loss of a C atom from CHC* to the Ru(101̄1) surface, leaving CH* + C* | r2SCAN+rVV10//rev-vdW-DF2 (remark: not checked against measurements) | ΔE_r (each adsorbed species calculated separately) -1.20 eV
CHCHO* dissociation into HCO* and CH* on Mo(111) | r2SCAN+rVV10//rev-vdW-DF2 (remark: not checked against measurements) | ΔE_r (each adsorbed species calculated separately) 0.34 eV
amorphous SiO2 with 4.1 OH per nm², reaction aniline → NHPh* + H* (by N-H scission, opening one of the surface's Si-O bonds), 1.45 nm² cell | r2SCAN+rVV10 (remark: not checked against measurements; one patch of a glass that a learned potential made; the slab has a lower form) | reaction energy before product desorption, relative to the separated reactants -0.46 eV